With B2GP-PLYP-D3(BJ)//ωB97X-D3(BJ), we obtain for the gas-phase dissociative ionization e⁻ + Zr(MeCp)2(OMe) → Zr(MeCp)(OMe) + MeCp⁺ + 2 e⁻ (remark: not checked against measurements; a ground state's spin is unsure) a thermodynamic energy threshold E$_{thr}$ at 0 K of 12.47 eV.

Calculations on the ionizing electron–Ru(C$_2$H$_4$)(CO) collision producing Ru(C$_2$H$_4$) + CO⁺ + 2e in the gas phase with B2GP-PLYP-D3(BJ)//ωB97X-D3(BJ) (remark: not checked against measurements; a ground state's spin is unsure) yield a thermodynamic energy threshold E$_{thr}$ at 0 K of 16.36 eV.

With PBE0-D3(BJ)//ωB97X-D3(BJ), we obtain for the electron-attachment-induced cleavage of vapor-phase SO$_2$F$_2$ into neutral SO$_2$F and the atomic fluorine anion (remark: not checked against measurements) a thermodynamic energy threshold E$_{thr}$ at 0 K of 1.15 eV.

Calculations on the gas-phase ion-pair formation e⁻ + SbHMe2 → SbHMe⁺ + CH3⁻ + e⁻ with PBE0-D3(BJ)//ωB97X-D3(BJ) (remark: not checked against measurements) yield a thermodynamic energy threshold E$_{thr}$ at 0 K of 10.54 eV.

With ωB97M-V//ωB97X-D3(BJ), we obtain for the TaO$_2$ + I⁺ + 2e⁻ channel in the electron ionization of gas-phase TaO$_2$I (remark: not checked against measurements; includes a large, rough spin-orbit shift) a thermodynamic energy threshold E$_{thr}$ at 0 K of 13.50 eV.

Calculations on the TiCl⁺ + O + 2e⁻ channel in electron ionization of gaseous TiOCl with PBE0-D3(BJ)//ωB97X-D3(BJ) (remark: not checked against measurements) yield a thermodynamic energy threshold E$_{thr}$ at 0 K of 13.80 eV.

Calculations on the gas-phase dissociative electron attachment e⁻ + Hf(NMe2)(OH) → Hf(OH) + NMe2⁻ with PBE0-D3(BJ)//ωB97X-D3(BJ) (remark: not checked against measurements) yield a thermodynamic energy threshold E$_{thr}$ at 0 K of 3.41 eV.

With ωB97M-V//ωB97X-D3(BJ), we obtain for the gas-phase dissociative electron attachment e⁻ + Co(CO) → Co⁻ + CO (remark: not checked against measurements; spin-contaminated) a thermodynamic energy threshold E$_{thr}$ at 0 K of 0.00 eV.